Computed values

Bi$_3$InMnSc (C2/m) / r²SCAN+rVV10 / mass per unit volume 8.33 g/cm³ / decomposition energy ΔE$_d$ (compound minus competing phases) 187 meV/atom / atomisation energy per atom 3.12 eV atom⁻¹ / DOS(E$_F$) 0.51 per eV per atom